DFT results

hexagonal K2Na4O6 (space group No. 187) was studied in hybrid DFT (HSE06), where its theoretical least direct gap equals 3.55 eV, its density equals 2.53 g/cm³ and its energy above competing phases equals 19 meV/atom.